Simulation summary

LaAuO2 (R-3m), +1.5% biaxial strain in the (0001) plane / DFT (PBEsol) / lowest zone-centre optic mode frequency (negative when imaginary): 81.04 cm^-1
CaAgF4 (I4/mcm) / r2SCAN meta-GGA / lowest zone-centre optic mode frequency (negative when imaginary): 91.64 cm^-1
MgRuIrGa (F-43m) / PET-OMat-S (machine-learned potential) / lowest zone-centre optic mode frequency (negative when imaginary): 112.7 cm^-1
MgLa2VO6 (R-3) / HSE06 hybrid DFT / lowest zone-centre optic mode frequency (negative when imaginary): -78.69 cm^-1